| Crystal | Space group | Case | Method | Remark | Surface energy [J m-2] |
|---|---|---|---|---|---|
| FePd3 | R-3m | (11-20) surface, 6.8 Å film | EAM (force field) | - | 1.79 |
| orthorhombic Fe4Co (001) | Fmmm | 9.9 Å thick layer | r²SCAN+rVV10 | - | 2.92 |
| rhombohedral Ta7Rh6 (10-11) | R-3m | 8.8 Å thick layer | PET-MAD-S 1.6 (machine-learned potential) | - | 2.91 |
| orthorhombic CsI2Br (001) | Pnma | 9.7 Å thick layer | HSE06 hybrid DFT | - | 0.06 |
| tetragonal PoGa2Se4 (101) | I4/m | 9.7 Å thick layer | HSE06 hybrid DFT | - | 0.30 |
| monoclinic Sn6AsTe3S2 (010) | C2/m | 6.4 Å thick layer | HSE06 hybrid DFT | doubtful: it includes the strain energy of another functional's geometry | 0.31 |
| La3N2S | P-3m1 | (11-20) surface, 5.7 Å film | r²SCAN+SOC | - | 1.31 |
| Au6Zn8Ga | R-3 | (10-11) surface, 11.9 Å film | DFT-LDA | doubtful: it includes the strain energy of another functional's geometry | 1.09 |
| tetragonal MgScHf (100) | P4/nmm | 7.9 Å thick layer | DFT (PBEsol) | - | 1.47 |
| KTlO | C2/m | (010) surface, 3.6 Å film | PBEsol+D3(BJ) | doubtful: it includes the strain energy of another functional's geometry | 0.58 |
| hexagonal YbMgSn (10-10) | P-62m | 13.0 Å thick layer | SevenNet-l3i5 (machine-learned potential) | - | 0.72 |
| tetragonal ScW (001) | P4/nmm | 7.5 Å thick layer | r2SCAN meta-GGA | - | 0.81 |